{"compound": "otherwise H-covered Si(001)-2×1 with rebonded SB steps", "system": "reaction PH2C(CH3)3(g) → PH2* + C(CH3)3* (dissociative adsorption) at two neighbouring rebonded atoms at a step's foot (bare Si and bare Si), 4.73 nm² cell", "method": "ωB97M-V//r2SCAN+rVV10", "remark": "not checked against measurements", "reaction energy from separated reactants to product [eV]": -3.29}
{"compound": "reaction Al(acac)I* → Al(acac)* + I* on Al-terminated NiAl(100)", "system": "acac: acetylacetonate", "method": "rev-vdW-DF2", "remark": "this method puts whole depositions too far uphill", "reaction energy relative to isolated adsorbed species, without coadsorbate interactions [eV]": 0.21}
{"compound": "the reaction CHCH(CH)O* → CHCHO* + CH* on Rh(100)", "method": "optB88-vdW//rev-vdW-DF2", "remark": "not checked against measurements", "reaction energy relative to isolated adsorbed species, without coadsorbate interactions [eV]": -1.49}
{"compound": "conversion of adsorbed NH3 and adsorbed fluorine into adsorbed NH2 and adsorbed HF on Si/Ti-terminated Ti5Si3(0001)", "method": "r2SCAN+rVV10//rev-vdW-DF2", "remark": "not checked against measurements; run without spin, with rev-vdW-DF2's change with spin added; the program warned about an electronic state", "reaction energy relative to isolated adsorbed species, without coadsorbate interactions [eV]": 1.86}